PBEsol run on cubic scandium trialuminide [Pm-3m], randomly placed Mo atoms on Sc sites, 48% of Sc sites, equivalent to 12.0 per 100 total lattice sites finished: typical Mo–Mo nearest-neighbor distance = 3.98 angstrom, typical interatomic distance from molybdenum to the closest scandium atom = 3.84 angstrom, typical interatomic distance from molybdenum to the closest aluminum atom = 2.64 angstrom, typical Sc–Sc nearest-neighbor distance = 3.97 angstrom, typical interatomic distance from scandium to the closest aluminum atom = 2.80 angstrom, typical Al–Al nearest-neighbor distance = 2.73 angstrom
PBEsol run on orthorhombic nickel monosilicide [Pnma], randomly placed Mo atoms on Ni sites, 12% of Ni sites, equivalent to 6.2 per 100 total lattice sites (remark: a cell changed shape, which a film might not allow) finished: typical Mo–Mo nearest-neighbor distance = 3.45 angstrom, typical interatomic distance from molybdenum to the closest nickel atom = 2.70 angstrom, typical interatomic distance from molybdenum to the closest silicon atom = 2.40 angstrom, typical Ni–Ni nearest-neighbor distance = 2.65 angstrom, typical interatomic distance from nickel to the closest silicon atom = 2.28 angstrom, typical Si–Si nearest-neighbor distance = 2.59 angstrom